gaseous AlC3Cl2H9OSi in the saturated vapor over solid Al2(OSiMe3)2Cl4, molecular crystal, space group P21/c, 2 formula units per primitive cell
functional: rev-vdW-DF2
remark: this method missed its lab check on differences between like compounds; melting and decomposition are ignored; this method overstates metal-organics' vapor pressures, on average over tenfold; this functional's sublimation energies depend on the pseudopotentials
mole fraction at the temperature giving a vapor pressure of 1 Torr: 5.8e-12